First-principles data

Ti$_2$Sc$_2$O$_7$ (C2/m), neutral O vacancy ($\mathrm{V_{O}}$), O-rich by r2SCANh -> defect formation energy 6.03 eV
Ir$_2$Mo (Pnma), neutral Ir vacancy ($\mathrm{V_{Ir}}$), Ir-rich by DFT (r2SCAN) -> defect formation energy 2.88 eV